First-principles data

According to Boltzmann equation in PET-MAD, on a structure that the potential relaxed and DFT didn't, ZnBe4Se5 (space group Imm2) (temperature: 300, grain: 20) has a mean lattice thermal conductivity in grains of 20 nm at 300 K by the Boltzmann equation in a learned potential of 5.48 W/(m K).
At the Boltzmann equation in PET-MAD, on a structure that the potential relaxed and DFT didn't level, BPO4 (space group I-4) (temperature: 300, grain: 20) shows a mean lattice thermal conductivity in grains of 20 nm at 300 K by the Boltzmann equation in a learned potential of 14.61 W/(m K).
At the Boltzmann equation in PET-MAD, on a structure that the potential relaxed and DFT didn't level, cubic GaAl3N4 (space group P-43m, no. 215) (temperature: 300, grain: 20) shows a mean lattice thermal conductivity in grains of 20 nm at 300 K by the Boltzmann equation in a learned potential of 17.71 W/(m K).
According to Boltzmann equation in PET-MAD, on a structure that the potential relaxed and DFT didn't, ZnBe2Se3 (space group I-4m2) (temperature: 300, grain: 20) has a mean lattice thermal conductivity in grains of 20 nm at 300 K by the Boltzmann equation in a learned potential of 5.15 W/(m K).
At the Boltzmann equation in PET-OMat, on a structure that the potential relaxed and DFT didn't level, orthorhombic Mg2NiO3 (space group Immm, no. 71) (temperature: 300, grain: 20) shows a mean lattice thermal conductivity in grains of 20 nm at 300 K by the Boltzmann equation in a learned potential of 8.05 W/(m K).
At the Boltzmann equation in PET-MAD, on a structure that the potential relaxed and DFT didn't level, CuAu-ordered GaAlN2 (space group P-4m2) (temperature: 300, grain: 20) shows a mean lattice thermal conductivity in grains of 20 nm at 300 K by the Boltzmann equation in a learned potential of 18.04 W/(m K).
According to Boltzmann equation in PET-MAD, on a structure that the potential relaxed and DFT didn't, rhombohedral calcium magnesium oxide (space group R-3m, no. 166) (temperature: 300, grain: 20) has a mean lattice thermal conductivity in grains of 20 nm at 300 K by the Boltzmann equation in a learned potential of 7.55 W/(m K).
At the Boltzmann equation in PET-MAD, on a structure that the potential relaxed and DFT didn't level, tetragonal zinc tin phosphide (space group P-4m2, no. 115) (temperature: 300, grain: 20) shows a mean lattice thermal conductivity in grains of 20 nm at 300 K by the Boltzmann equation in a learned potential of 5.16 W/(m K).
At the Boltzmann equation in PET-MAD, on a structure that the potential relaxed and DFT didn't level, rhombohedral ScAl3N4 (space group R3m, no. 160) (temperature: 300, grain: 20) shows a mean lattice thermal conductivity in grains of 20 nm at 300 K by the Boltzmann equation in a learned potential of 17.83 W/(m K).
At the Boltzmann equation in PET-OMat, on a structure that the potential relaxed and DFT didn't level, MgNiO2 (space group P4/mmm) (temperature: 300, grain: 20) shows a mean lattice thermal conductivity in grains of 20 nm at 300 K by the Boltzmann equation in a learned potential of 9.17 W/(m K).
At the Boltzmann equation in PET-MAD, on a structure that the potential relaxed and DFT didn't level, CaO (space group P63/mmc) (temperature: 300, grain: 20) shows a mean lattice thermal conductivity in grains of 20 nm at 300 K by the Boltzmann equation in a learned potential of 11.33 W/(m K).